First-principles data

LDA gives a neutral As-on-Sn antisite in rock-salt SnAs (Fm-3m) (32-atom cell) a density of states within about 0.4 eV of the Fermi energy of 0.357 states/eV per atom. PBE gives substitutional B on the N site in Zr4C3N (R-3m) (site fraction 1/4) a density of states within about 0.4 eV of the Fermi energy of 0.169 states/eV per atom. r2SCAN predicts that a neutral Ga-site vacancy in Lu-Ga compound LuGa3 (Pm-3m) (32 atoms/cell) (remark: doubtful) has a density of states within about 0.4 eV of the Fermi energy of 0.346 states/eV per atom. GFN1-xTB (tight binding) predicts that substitutional Se on the S site (next to 3 Mo) in molybdenum zirconium sulfide (MoZrS4) (P-6m2) (site fraction 1/16) (remark: doubtful: it relaxed to a cell whose proportions differ from the given one's by over 8%) has a density of states within about 0.4 eV of the Fermi energy of 0.288 states/eV per atom. r2SCAN predicts that a neutral Ge-site vacancy (next to 4 Ge) in ordered Ge0.75Sn0.25 (P-4m2) (32 atoms/cell) has a density of states within about 0.4 eV of the Fermi energy of 0.263 states/eV per atom. TPSS predicts that substitutional Ga on the Ge site (next to 1 Mo, 5 Si and 4 W) in WMoGe2Si2 (P4mm) (x_Ga = 25%) has a density of states within about 0.4 eV of the Fermi energy of 0.249 states/eV per atom. r2SCAN predicts that a neutral Ti vacancy (4-fold site) in Ti8C5 (R-3m) (26-atom cell) has a density of states within about 0.4 eV of the Fermi energy of 0.560 states/eV per atom. PBE predicts that Rh2LiAuPb8 (P422) has a density of states within about 0.4 eV of the Fermi energy of 0.499 states/eV per atom. r2SCAN gives Ga substituting for In in Zr2InC MAX phase (P63/mmc) (1 in 8) a density of states within about 0.4 eV of the Fermi energy of 0.303 states/eV per atom. WC gives Pb substituting for In in LaPtIn (P-62m) (16.7% Pb) a density of states within about 0.4 eV of the Fermi energy of 0.626 states/eV per atom. PBE gives Mg3Ag (Immm) a density of states within about 0.4 eV of the Fermi energy of 0.316 states/eV per atom, a Drude ħω_p (rms average over x, y and z) of 6.691 eV and a bulk resistivity × MFP, directional mean of 12.65 10⁻¹⁶ Ω m². PBEsol gives hafnium tungsten oxide (HfWO4) (Cmmm) a density of states within about 0.4 eV of the Fermi energy of 0.624 states/eV per atom. PBE predicts that a neutral Pt-on-In antisite defect in Li-Pt-In compound LiPtIn2 (Fm-3m) (32 atoms/cell) has a density of states within about 0.4 eV of the Fermi energy of 0.294 states/eV per atom. r²SCAN+rVV10 gives titanium molybdenum tin sulfide (TiMo2SnS8) (C2/m) a density of states within about 0.4 eV of the Fermi energy of 0.476 states/eV per atom. PBE predicts that a neutral Ta-site vacancy in ordered Ta0.5Nb0.5C (P3m1) (36 atoms/cell) has a density of states within about 0.4 eV of the Fermi energy of 0.431 states/eV per atom. r2SCAN predicts that a neutral Te-on-Mo antisite in TiMoS3Te (P3m1) (24-atom cell) has a density of states within about 0.4 eV of the Fermi energy of 0.431 states/eV per atom, a near-E_F spin polarization of 17.84 %, a net spin magnetic moment per cell of 0.792 Bohr magnetons and a largest local spin magnetic moment μ_spin of 0.184 Bohr magnetons. LAK gives substitutional Zn on the Co site in Co-Cu-Sn compound CoCuSn2 (P-3m1) (x_Zn = 25%) a density of states within about 0.4 eV of the Fermi energy of 0.494 states/eV per atom. PBEsol gives substitutional Cd on the Pd site (next to 3 Au, 2 In, 3 Pd and 3 Sn) in Pd-Au-In-Sn compound Pd2AuInSn (P3m1) (site fraction 1/12) a density of states within about 0.4 eV of the Fermi energy of 0.369 states/eV per atom. r²SCAN+D3(BJ)-ATM gives Sb substituting for Te in PtSTe (P-3m1) (1 in 8) a density of states within about 0.4 eV of the Fermi energy of 0.399 states/eV per atom. PBE gives B substituting for C (site 3 of 6) in NbSi5C6 (P3m1) (16.7% B) a density of states within about 0.4 eV of the Fermi energy of 0.076 states/eV per atom. r2SCAN predicts that the neutral H interstitial in HfTaS3Se (P3m1) (24 atoms/cell) has a density of states within about 0.4 eV of the Fermi energy of 0.296 states/eV per atom. PBE predicts that Se substituting for N (next to 3 Hf and 3 Zr) in Hf2Zr2CN3 (R3m) (1 in 12) has a density of states within about 0.4 eV of the Fermi energy of 0.288 states/eV per atom. r²SCAN+SOC gives a neutral W-on-Mo antisite defect in tungsten molybdenum tantalum nitride (WMo2TaN4) (P-6m2) (32 atoms/cell) a density of states within about 0.4 eV of the Fermi energy of 0.312 states/eV per atom. PBEsol predicts that substitutional Br on the Te site (next to 3 Pt) in platinum palladium telluride (PtPdTe4) (P-3m1) (site fraction 1/16) has a density of states within about 0.4 eV of the Fermi energy of 0.460 states/eV per atom.